Within optB88-vdW, orthorhombic ordered Ge0.5Si0.5O2 (No. 31) (remark: doubtful: it includes the strain energy of another functional's geometry) is found to have a formation enthalpy of -2.3 eV atom⁻¹.